First-principles data

diamond cubic Si, substitutional rhenium, charge +1, spin 1, about Td symmetry, nucleus: Re with 4 Si at 2.41 Å, part of the defect and with the most spin | r2SCAN on HSE06 geometries (remark: transition-metal guests' couplings missed their lab check; the orbital term is left out, and may be large) | isotropic ¹⁸⁷Re hyperfine coupling a 465 MHz | axial ¹⁸⁷Re hyperfine coupling b (A∥ = a + 2b) 0.00 MHz